First-principles data

DFT-r2SCAN gives CsNbF6 (R-3) (temperature: 600, doping: 21) a conductivity mass with 10²¹ electrons per cm³ at 600 K of 84.26 mₑ, a complexity factor with 10²¹ electrons per cm³ at 600 K of 0.0, a peak power factor with electrons at 600 K for 10 fs along the best axis of 2.5 μW/(cm K²), a conductivity mass with 10²¹ holes per cm³ at 600 K of 35.43 mₑ, a complexity factor with 10²¹ holes per cm³ at 600 K of 0.2 and a peak power factor with holes at 600 K for 10 fs along the best axis of 8.7 μW/(cm K²).

r2SCAN with spin-orbit coupling gives cubic SnTiBa2O6 (Fm-3m, no. 225) (temperature: 600, doping: 21) a conductivity mass with 10²¹ electrons per cm³ at 600 K of 4.93 mₑ, a peak power factor with electrons at 600 K for 10 fs of 39.4 μW/(cm K²), a peak power factor with electrons at 600 K for 10 fs along the best axis of 39.4 μW/(cm K²), a conductivity mass with 10²¹ holes per cm³ at 600 K of 2.11 mₑ, a peak power factor with holes at 600 K for 10 fs of 62.1 μW/(cm K²) and a peak power factor with holes at 600 K for 10 fs along the best axis of 62.1 μW/(cm K²).

DFT-r2SCAN predicts that tetragonal K2HCl (P4/mmm, no. 123) (temperature: 600, doping: 21) has a conductivity mass with 10²¹ electrons per cm³ at 600 K of 0.78 mₑ, a complexity factor with 10²¹ electrons per cm³ at 600 K of 2.8, a peak power factor with electrons at 600 K for 10 fs along the best axis of 36.2 μW/(cm K²), a conductivity mass with 10²¹ holes per cm³ at 600 K of 5.02 mₑ, a complexity factor with 10²¹ holes per cm³ at 600 K of 1.3 and a peak power factor with holes at 600 K for 10 fs along the best axis of 34.6 μW/(cm K²).

DFT-r2SCAN predicts that orthorhombic TiSe3 (Cmcm, no. 63) (temperature: 600, doping: 21) has a conductivity mass with 10²¹ electrons per cm³ at 600 K of 0.57 mₑ, a complexity factor with 10²¹ electrons per cm³ at 600 K of 9.5, a peak power factor with electrons at 600 K for 10 fs along the best axis of 230.0 μW/(cm K²), a conductivity mass with 10²¹ holes per cm³ at 600 K of 0.99 mₑ, a complexity factor with 10²¹ holes per cm³ at 600 K of 1.7 and a peak power factor with holes at 600 K for 10 fs along the best axis of 49.4 μW/(cm K²).

DFT-r2SCAN gives orthorhombic KSe (Immm, no. 71) (temperature: 600, doping: 21) a conductivity mass with 10²¹ electrons per cm³ at 600 K of 0.63 mₑ, a complexity factor with 10²¹ electrons per cm³ at 600 K of 5.6, a peak power factor with electrons at 600 K for 10 fs along the best axis of 167.1 μW/(cm K²), a conductivity mass with 10²¹ holes per cm³ at 600 K of 2.49 mₑ, a complexity factor with 10²¹ holes per cm³ at 600 K of 0.7 and a peak power factor with holes at 600 K for 10 fs along the best axis of 21.6 μW/(cm K²).

DFT-r2SCAN predicts that cubic K2CsSb (Fm-3m, no. 225) (temperature: 600, doping: 21) has a conductivity mass with 10²¹ electrons per cm³ at 600 K of 0.45 mₑ, a complexity factor with 10²¹ electrons per cm³ at 600 K of 3.3, a peak power factor with electrons at 600 K for 10 fs along the best axis of 27.5 μW/(cm K²), a conductivity mass with 10²¹ holes per cm³ at 600 K of 1.51 mₑ, a complexity factor with 10²¹ holes per cm³ at 600 K of 2.6 and a peak power factor with holes at 600 K for 10 fs along the best axis of 40.9 μW/(cm K²).

DFT-r2SCAN gives trigonal CeLi2P2 (P-3m1, no. 164) (temperature: 600, doping: 21) a conductivity mass with 10²¹ electrons per cm³ at 600 K of 70.42 mₑ, a complexity factor with 10²¹ electrons per cm³ at 600 K of 0.2, a peak power factor with electrons at 600 K for 10 fs along the best axis of 8.5 μW/(cm K²), a conductivity mass with 10²¹ holes per cm³ at 600 K of 1.86 mₑ, a complexity factor with 10²¹ holes per cm³ at 600 K of 6.8 and a peak power factor with holes at 600 K for 10 fs along the best axis of 87.4 μW/(cm K²).